DFT results

According to r2SCAN meta-GGA, vanadium ruthenium germanide (V₂Ru₃Ge) [Cmmm] has a bulk modulus B of 254 GPa.
At the r2SCAN meta-GGA level, the Rh-Ir compound Rh₂Ir₇ [P3̄1m] shows a bulk modulus B of 358 GPa.
According to r2SCAN meta-GGA, LaPd2GeSi [I4mm] has a bulk modulus B of 120 GPa.
According to r2SCAN+rVV10, rubidium tungsten sulfide (Rb₂WS₄) [Pnma] has a bulk modulus B of 19 GPa.
According to r2SCAN meta-GGA, YRuGa3 [Pm-3m] has a bulk modulus B of 121 GPa.
At the r2SCAN meta-GGA level, copper chromium tin sulfide (Cu₃Cr₈SnS₁₆) [R3m] shows a bulk modulus B of 93 GPa.
At the r2SCAN meta-GGA level, gallium titanium nitride (GaTi₃N₂) [P6₃/mmc] shows a bulk modulus B of 196 GPa.
At the r2SCAN+rVV10 level, GaN₅O₁₄ [C2] shows a bulk modulus B of 20 GPa.
According to r2SCAN meta-GGA, chromium cobalt boride (Cr₂Co₂₁B₆) [Fm3̄m] has a bulk modulus B of 212 GPa.
According to r2SCAN meta-GGA, calcium platinum germanide (Ca₃Pt₂Ge₃) [Cmcm] has a bulk modulus B of 76 GPa.
At the r2SCAN meta-GGA level, MgZn2-type Fe₂Sc shows a bulk modulus B of 112 GPa.
According to r2SCAN meta-GGA, calcium palladium indium antimonide (Ca₂Pd₄InSb₃) [P4̄m2] has a bulk modulus B of 85 GPa.